Ta2RhAl3 [No. 194] | DFT (PBEsol) | elastic constant C33 335.5 GPa | elastic constant C44 115.5 GPa | Poisson's ratio (Hill average) 0.256 | longitudinal speed of sound in a polycrystal 5.774 km/s | transverse speed of sound in a polycrystal 3.309 km/s | elastic Debye temperature 443.2 K
Ti2Sn2Te3SSe4 [No. 1] | DFT (PBEsol) | shear modulus (Hill average) 8.07 GPa | Young's modulus (Hill average) 20.41 GPa | highest zone-centre vibration of the computed cell 407.2 cm⁻¹ | energy of mixing from TiSnS2Se2 and TiSnTe2Se2 in the C2 structure 1.402 meV/atom | Poisson's ratio (Hill average) 0.266 | longitudinal speed of sound in a polycrystal 2.275 km/s